First-principles data

compound; symmetry; system; theory; remark; result
AuInGeS4; I-4; -; HSE; -; calculated minimum direct band gap 2.128 eV
C₃I₃N₃; R-3c; P = 4.5 GPa; rVV10; -; calculated minimum direct band gap 1.848 eV
CsPdC₂N₂Br; I4/mmm; P = 4 GPa; HSE; -; calculated minimum direct band gap 2.294 eV
Sr₂Sc₂O₅; P4/mmm; -; v2-sregTM; -; calculated minimum direct band gap 1.939 eV
CsH₃Zn₂S₂O₁₀; C2/m; -; r2SCANh; -; calculated minimum direct band gap 5.787 eV
Al₂B₆N₅P₃; P3m1; uniaxial strain ∥ [1-100]: -1%; r2SCAN0; -; "calculated minimum direct band gap 2.627 eV; median ħω of optical transitions 9.383 eV"
Sr₂CaBr₆; C2/m; uniaxial strain ∥ [001]: -1.5%; r2SCAN0; -; calculated minimum direct band gap 6.495 eV
Mg₂Al₂Se₅; P-3m1; sheared by +4.5% between the [1-100] and [0001] axes; HSE06+D3; -; "calculated minimum direct band gap 2.196 eV; hole effective mass m_h* harmonically averaged over directions 0.664 m_0; elastic strain energy 0.804 meV per atom; shearing stress (τ) 0.158 GPa"
BSb; P4₂/mnm; -; HSE; -; "calculated minimum direct band gap 1.355 eV; hole effective mass m_h* harmonically averaged over directions 0.268 m_0"
Al₂GeS; I-42d; P = 4 GPa; SCAN0; -; calculated minimum direct band gap 2.932 eV
BiP; R3m; P = 0.5 GPa; HSE; doubtful; calculated minimum direct band gap 0.411 eV
In₂Al₅As₄Sb₃; R3m; uniaxially strained by +1.5% along [0001], zero transverse strain; HSE; -; calculated minimum direct band gap 0.229 eV